* GeSi2C2 (space group R3m, no. 160), ε_biax = +1.6% in the (0001) plane: PET-MAD-S 1.6 (machine-learned potential) cell volume per atom 13 Å^3/atom
* CoNi2Pd (space group P2/m, no. 10): LDA electronic density of states near the Fermi level (within about 0.2 eV) 1.412 states/eV per atom, mean Fermi velocity ⟨vF⟩ 2.467 10⁵ m/s, spin polarization around the Fermi energy -76.94 %, maximum local spin moment 1.739 μ_B
* Pb2TiSnO6 (space group I4mm, no. 107): GGA-PBEsol lowest optical phonon frequency at Γ (imaginary shown as negative) -68.87 cm^-1
* Sr2Bi2O4BrCl (space group Amm2), -2.25% biaxial strain in the (001) plane: GGA-PBE electron band mass 0.69 m_0
* Zn6SeS2Te3 (space group P31m, no. 157): GGA-PBE formation energy per atom -0.6 eV/atom
* nickel ditelluride (space group P63/mmc, no. 194): revTPSS (remark: doubtful: it includes the strain energy of another functional's geometry) formation energy per atom -0.1 eV/atom; vs experimental value: NiTe2 (P-3m1): formation enthalpy = -21 kcal/mol (298 K)
* ZnCdGa4O8 (space group F-43m): GGA-PBEsol (remark: doubtful) theoretical bandgap energy 2.0 eV
* Ag2Cu3NiSn2 (space group Amm2), -2% biaxial strain in the (001) plane: GGA-PBE theoretical bandgap energy 0.0 eV
* Li2PtOsO6 (space group R-3, no. 148): MACE-MPA-0 (machine-learned potential) cell volume per atom 10 Å^3/atom
* Al2B3N5 (space group R3m, no. 160), +3% [0001] uniaxial strain: GGA-PBEsol cell volume per atom 8 Å^3/atom
* GdPd4B4 (space group P42/nmc, no. 137): PBE+U maximum local spin moment 6.900 μ_B
* Rb4PCl (space group P-6m2, no. 187): GGA-PBEsol formation energy per atom -0.7 eV/atom